titanium(IV) oxide-II (space group Pbcn) (-1.5% biaxial strain in the (010) plane) was studied in GFN1-xTB (tight binding), where its theoretical minimum vertical band gap equals 2.084 eV. Experiment gives unstrained TiO2 (anatase, I41/amd) a smallest direct gap of 3.5 eV. GeSiN2O (space group Cm) (+2% biaxial strain in the (001) plane) was studied in HSE06@PBE, where its theoretical minimum vertical band gap equals 4.890 eV. Within GFN1-xTB (tight binding), ordered Sn0.2Si0.8C (space group I-4m2) (+3.6% shear strain between [100] and [001]) is found to have a theoretical minimum vertical band gap of 2.123 eV. Within DFT-PBE, Li2TaNbO6 (space group R-3) (+2.4% uniaxial strain along [1-100]) is found to have a theoretical minimum vertical band gap of 2.864 eV.